| Crystal | Symmetry | System | Functional | Remark | Result |
|---|---|---|---|---|---|
| Ca2CdAsSb | Cmc21 | - | HSE06 hybrid DFT | - | volume 28.1 Å^3/atom |
| W-Mo compound WMo | P4/nmm, no. 129 | (1 0 0) face, 6.7 Å thin film | DFT (PBEsol) | - | DOS within ~0.2 eV of E_F 0.867 states/eV per atom |
| GdWO4Cl | C2/m | Br substituting for Cl, 1 in 4 | HISS | - | theoretical largest E_g near the Fermi energy 4.648 eV; theoretical E_LUMO − E_HOMO 4.648 eV; net spin magnetic moment per cell 28 μB; max. atomic spin moment m_s 6.940 μB |
| Na-Li-La-Bi compound NaLi2LaBi2 | C2/m, no. 12 | Ca atom occupying a Na lattice site, on 1 of 4 sublattice sites | r2SCAN+D3(BJ)-ATM | doubtful | net spin magnetic moment per cell 0.332 μB; max. atomic spin moment m_s 0.044 μB |
| Ru-Pt-Pd compound RuPt5Pd4 | P4/mmm, no. 123 | (1 1 0) face, 3.9 Å thin film | r2SCAN meta-GGA | - | surface energy per unit area 2.07 J/m2 |
| Al2S3 | C2/m | (100) surface, 22.3 Å film | HSE12 | doubtful: it includes the strain energy of another functional's geometry | surface energy per unit area 0.19 J/m2 |
| strontium palladium phosphide (SrPdP) | P-6m2, no. 187 | neutral interstitial Pd, calculated in a cell of 24 atoms | SCAN+rVV10 | doubtful | DOS within ~0.4 eV of E_F 0.397 states/eV per atom |
| Sr-Fe-Sn compound SrFeSn3 | Fmm2, no. 42 | - | PBEsol+DMFT | - | maximum PM-phase persistent d-shell moment 0.840 μB; maximum instantaneous local moment of a d shell 1.888 μB; quasiparticle mass enhancement 1.626 |
| vanadium manganese selenide (VMn2Se3) | Pm, no. 6 | neutral interstitial Mn, calculated in a cell of 24 atoms | BEEF-vdW | doubtful: the moment doesn't fit the electron count, so bands are partly filled on this k-mesh | net spin magnetic moment per cell 2.661 μB; max. atomic spin moment m_s 3.750 μB |
| VSe2H | R3m, no. 160 | freestanding sheet, N = 5 layers | rVV10 | doubtful | valence band maximum below the vacuum level 5.46 eV |
| Mg-Pt-Ag compound Mg6Pt2Ag | P-3m1, no. 164 | (10-10) face, 4.0 Å thin film | DFT (PBEsol) | - | work function 3.16 eV |
| iridium nickel selenide (IrNiSe4) | C2/m, no. 12 | S atom occupying a Se lattice site (next to 2 Ir and 1 Ni), on 1 of 24 sublattice sites | HSE03 | - | DOS within ~0.4 eV of E_F 0.322 states/eV per atom |
| Mg-Sc-Ag compound MgSc4Ag | P4/mmm, no. 123 | (1 0 1) face, 12.6 Å thin film | r2SCAN-L | - | DOS within ~0.2 eV of E_F 1.704 states/eV per atom |
| CsSrCl3 | P4/mbm | (100) surface, 11.6 Å film | HSE12s | - | valence band maximum below the vacuum level 7.84 eV |
| Cu-Al compound Cu2Al3 | P-3m1, no. 164 | (11-20) face, 8.2 Å thin film | DFT-LDA | doubtful: it includes the strain energy of another functional's geometry | surface energy per unit area 1.21 J/m2 |
| Ti-Mo-Mn compound TiMo2Mn | F-43m, no. 216 | Ni atom occupying a Mn lattice site, on 1 of 8 sublattice sites | mBEEF | doubtful: it includes the strain energy of another functional's geometry | substitution energy -0.70 eV |
| Mg3YCu3 | - | (0001) film, about 9 Å thick (on the ordered crystal's own axes), with Cd for the outermost Mg | HSE12s | - | DOS within ~0.2 eV of E_F 0.470 states/eV per atom |
| S4O15I2 | P1, no. 1 | Se atom occupying an I lattice site (site 1 of 2), doped with 25% selenium | optB88-vdW | - | net spin magnetic moment per cell 1 μB |
| silver ruthenium bromide (Ag2RuBr6) | - | neutral Ag-site vacancy in a sheet, calculated in a cell of 36 atoms | DFT (PBEsol) | - | net spin magnetic moment per cell 9 μB; max. atomic spin moment m_s 1.104 μB |
| Ca2AsH | P4/nmm, no. 129 | - | PBEsol+D4+SOC | - | volume 19.0 Å^3/atom |
| Zn16CS15 | P3m1, no. 156 | - | HSE06 hybrid DFT | - | theoretical largest E_g near the Fermi energy 2.187 eV; theoretical E_LUMO − E_HOMO 0.000 eV; max. atomic spin moment m_s 0.640 μB |
| IrWO5 | Amm2 | neutral Ir vacancy, 28-atom cell, from the pure elements | HSE06 hybrid DFT | doubtful: it includes the strain energy of another functional's geometry | E_form 2.53 eV |
| tantalum aluminum silicide (Ta4AlSi) | P4/mcc, no. 124 | neutral B at an interstitial site, supercell size: 24 atoms, reference: pure elements | r2SCAN meta-GGA | - | E_form 0.83 eV |
| Cu2ZnIn2Se2S3 | Cm | - | r2SCAN meta-GGA | - | theoretical density 5.064 g/cc; ⟨d_NN⟩ 2.365 angstrom; unit-cell edge length a 20.65 angstrom; lattice parameter b 3.977 angstrom; unit-cell edge length c 5.607 angstrom; lattice angle β of the conventional cell 105.7 deg |
| cadmium magnesium zinc telluride (CdMg2ZnTe4) | Pmm2, no. 25 | - | r2SCAN meta-GGA | - | volume 32.7 Å^3/atom |
| zirconium platinum arsenide (ZrPt5As) | P4/mmm, no. 123 | Sn atom occupying an As lattice site, on 1 of 4 sublattice sites | DFT-LDA | - | DOS within ~0.4 eV of E_F 0.399 states/eV per atom |
| Ca-Pt-Pd compound Ca4Pt2Pd | R-3m, no. 166 | (10-11) face, 8.3 Å thin film | DFT (PBEsol) | - | DOS within ~0.2 eV of E_F 0.477 states/eV per atom |
| Mo2S3Te | P2/m | - | rVV10 | - | theoretical largest E_g near the Fermi energy 0.434 eV; theoretical E_LUMO − E_HOMO 0.434 eV |
| Hf-Zr-W-Ag compound HfZrW2Ag2 | Imma, no. 74 | - | PET-OMat-S (machine-learned potential) | - | formation energy from the elements -0.03 eV/atom |
| KHBr2 | I4/mcm, no. 140 | S atom occupying a Br lattice site, on 1 of 16 sublattice sites | WC | - | theoretical largest E_g near the Fermi energy 4.222 eV; theoretical E_LUMO − E_HOMO 0.000 eV |
| Au-Bi compound Au2Bi3 | P63/mmc, no. 194 | neutral H at an interstitial site, 30-atom cell, Au-rich growth conditions | DFT (PBEsol) | - | E_form 0.70 eV |
| Nb-Pd compound Nb3Pd2 | I4/mmm, no. 139 | (1 0 1) face, 8.3 Å thin film | r2SCAN meta-GGA | - | surface energy per unit area 2.39 J/m2 |